Simulation summary

The (010) face of Ca2GaPd2 (C2/c, no. 15) (8.5-Å-thick slab) was studied in PBEsol, where its surface energy equals 1.11 J/m2.

Within HSE06, the (110) face of CdF6MgRb2 (Fm-3m, no. 225) (6.0-Å-thick slab) is found to have a surface energy of 0.75 J/m2.